{"compound": "AlGaSb₂", "space_group": "R3m, No. 160", "method": "r2SCAN+rVV10", "ρ [g/cm^3]": 4.89, "energy relative to the most stable decomposition products [meV per atom]": 3, "atomization energy per atom [eV per atom]": 3.30}
{"compound": "Zr6PtPb2", "space_group": "P-62m", "method": "r2SCAN+rVV10", "ρ [g/cm^3]": 9.52, "energy relative to the most stable decomposition products [meV per atom]": -11, "atomization energy per atom [eV per atom]": 5.88, "DOS at the Fermi level [per eV per atom]": 0.79}
{"compound": "NiAs-type PtSb", "space_group": "P63/mmc", "method": "r2SCAN+rVV10", "ρ [g/cm^3]": 12.74, "energy relative to the most stable decomposition products [meV per atom]": 12, "atomization energy per atom [eV per atom]": 4.88, "DOS at the Fermi level [per eV per atom]": 0.44}
{"compound": "Ba₂S₃", "space_group": "I4₁md, No. 109", "method": "vdW-DF-cx", "ρ [g/cm^3]": 4.45, "energy relative to the most stable decomposition products [meV per atom]": 32, "lab value": "density 4.13 g/cm³ (single crystal, X-ray density, X-ray diffraction)"}